First-principles data

A defect pair of magnesium incorporated on the silicon sublattice and sulfur incorporated on the oxygen sublattice in alpha-quartz SiO2 (charge +1, spin 1/2, about C1 symmetry, nucleus: S with 1 O at 1.59 Å and 1 Si at 2.32 Å, part of the defect and with the most spin) was studied in HSE (remark: this charge is never the stable one; the isotropic part lacks core polarization), where its smallest-magnitude principal value of the ³³S hyperfine tensor equals -21.0 MHz, its ³³S principal hyperfine coupling constant of intermediate magnitude equals -26.2 MHz and its ³³S principal hyperfine coupling constant of largest magnitude equals 207 MHz.